DFT results

r2SCAN+U, with Yb²⁺ and U = 5 eV gives B$_{8}$Ba$_{3}$S$_{16}$Yb (space group P422) (U: 5, valence: 2) a r2SCAN+U band gap including 4f electrons of 2.00 eV.